DFT results

formula  space group  case  method  remark  ionization energy [eV]
orthorhombic InScY2N4  Pmm2, No. 25  (100)-oriented surface, 11.9 Å thick film  DFT (PBEsol)  -  3.67
monoclinic ordered Sn0.25Ge0.75  C2, No. 5  (100)-oriented surface, H-terminated 16.7 Å slab  DFT-LDA  -  4.31
Rb4BeP2  R-3m  (11-20) surface, 8.6 Å film  r2SCAN meta-GGA  -  2.50
Ga3InSe3S  -  neutral V_Se center (next to 1 Ga and 2 In) in a sheet, supercell of 32 atoms  HSE06 hybrid DFT  doubtful  5.95